Computed values

compound  space group  case  functional  remark  result
Sc₄CNO₂(100)  I4/mmm  4.5-Å-thick slab  DFT-HSE06  doubtful  mean density of states in a window of roughly ±0.2 eV centred on EF 0.348 states/eV per atom
ScHfRhZn  F4̄3m  Rh-site Ag, substitution level 1/8  DFT-HSE06  doubtful: it includes the strain energy of another functional's geometry  substitution energy 2.03 eV
Ag₂ZnZrSe₄  Fmm2  -  DFT-PBEsol  -  median optical excitation energy 3.675 eV
Mg₄Au₂Sn  R3̄m  -  WC  -  mean density of states in a window of roughly ±0.2 eV centred on EF 0.327 states/eV per atom